Computed values

- Cu2ZnGe [Fm-3m, cubic]: DFT (r2SCAN) net spin moment 0.00 μB/atom
- Cs28HgZn7P14 [R-3, rhombohedral], temperature: 300, mass of: Hg, mass: 20.0: Boltzmann equation in r²SCAN, with Hg's mass set to 20 directionally averaged κ_L at 300 K from the r2SCAN phonon BTE with one element's mass altered 0.39 W/(m K), largest principal value of the r2SCAN BTE lattice thermal conductivity tensor at 300 K with the mass of one element artificially altered 0.39 W/(m K), lattice thermal conductivity along the least conductive direction at 300 K (BTE, r2SCAN, one element's atomic mass modified) 0.38 W/(m K), κ_lat anisotropy ratio (max/min) at 300 K from the r2SCAN phonon BTE with mass substitution on a single element 1.01, κ_lat (avg., isotopically pure, 300 K, r2SCAN-BTE, mass of one element modified) 0.39 W/(m K), mean relative phonon linewidth at 300 K (BTE, r2SCAN, one element's mass changed) 6.26 %
- BeTe [P63mc]: DFT (r2SCAN) mass density 5.01 g/cc, ΔE vs. competing phases -463 meV/atom, cohesive energy of the solid 3.50 eV atom⁻¹; vs expt.: BeTe (F-43m): cohesive energy = 661 kJ/mol (heats of formation); BeTe (zincblende, F-43m): density = 5.09 g/cm³ (calculated (X-ray) density)
- Sc3Zr5Ti [P-62m, hexagonal]: DFT-PBEsol volume 21.5 A^3/atom
- AgAlP2S6 [P-31c, trigonal]: HSE06+D3 calculated E_g 2.93 eV
- KAlSn5 [C2]: hybrid DFT (HSE06) calculated E_g 0.74 eV
- delafossite CuRhO2 [R-3m, rhombohedral]: r²SCANh formation energy from the elements -0.87 eV atom⁻¹
- La2NiCu3Si4 [P-4m2, tetragonal]: r²SCAN, from the optical spectrum intraband plasma frequency 4.87 eV